We ran GGA-PBEsol on Ta3IrRu3Al (space group I4mm) and found that its formation energy is -0.49 eV per atom.
We ran rev-vdW-DF2 on Si2S3Se (space group Cm) (remark: doubtful: it includes the strain energy of another functional's geometry) and found that its formation energy is -0.64 eV per atom.
When CaCu4Zn4 (space group I4/m) is calculated with GGA-PBEsol, the formation energy is -0.08 eV per atom.
When LiTiSi2O6 pyroxene is calculated with GGA-PBEsol, the formation energy is -2.79 eV per atom.